Computed values

Within r2SCAN+rVV10, Cs4SbCl [P4/mmm] is found to have an energy of formation of -1.08 eV/atom.
Within DFT-r2SCAN, Mg3Rh [P-1] is found to have an energy of formation of -0.31 eV/atom.